Computed values

1. HfZrO4 in Pc, N on O's site next to Sc on Hf's site, an ordered alloy, in its lowest form at each charge: r2SCAN (remark: its two charges lie on unlike sites or axes; not checked against measurements) charge-state transition level (+/2+) referenced to the VBM 1.07 eV, pressure coefficient of ε(+2/+1) − EV 4 meV/GPa, pressure derivative of the (+2/+1) level depth below the conduction-band minimum 9 meV/GPa